{"compound": "cubic KTlGeCl6", "space_group": "F-43m", "method": "DFT (r2SCAN)", "remark": "without LO-TO splitting", "highest optical phonon frequency at Γ [cm-1]": 314}
{"compound": "rhombohedral LiLuC2O6", "space_group": "R-3", "system": "+1.6% [0001] uniaxial strain", "method": "hybrid DFT (HSE06)", "theoretical minimum direct energy gap [eV]": 7.093}
{"compound": "tetragonal MgZnSe2", "space_group": "I-42d", "method": "DFT-PBEsol", "bulk modulus B0 [GPa]": 55}
{"compound": "triclinic TaTiMo10", "space_group": "P-1", "method": "HSE12s", "density of electronic states g(E) within roughly 0.4 eV on either side of the Fermi level [states/eV per atom]": 0.417, "formation energy referenced to the C2/m phases of TiMo5 and TaMo5 [meV per atom]": -1.422}